Computed values

crystal, symmetry, case, method, remark, principal ¹¹⁵In hyperfine value (smallest in size) [MHz], principal ¹¹⁵In hyperfine value (middle in size) [MHz], principal ¹¹⁵In hyperfine value (largest in size) [MHz]
bixbyite In2O3, Ia-3, "Al on In's site next to N on O's site, charge +2, spin 1/2, on the In site with 6 O at a mean 2.19 Å, about C1 symmetry, nucleus: In with 6 O at 2.13 to 2.36 Å, 3.34 Å from the atom with the most spin", HSE06, the isotropic part lacks core polarization, 71.5, 72.1, 93.9